DFT results

| Crystal | Case | Functional | Remark | Initial-state O 1s core-level shift (CLS) from the mean O binding energy in the defect-free film [eV] | Initial-state chemical shift of the O 1s XPS binding energy from the same atom's defect-free value [eV] |
|---|---|---|---|---|---|
| a-InGaZnO4 (cooling rate 3 K/ps) | O atom (bonded to 3 In and 1 Zn; 3.01 Å from the defect) at an O vacancy (charge +2; the missing O was bonded to 3 In; nearest metals In at 2.3 Å, In at 2.6 Å, In at 2.7 Å, Ga at 2.8 Å and Ga at 3.1 Å) | r2SCAN meta-GGA | not checked against measurements; a learned potential made the glass; without the cell's charged background, about 0.2 eV higher per unit of positive charge; with the core hole its sign may differ | 0.92 | 0.48 |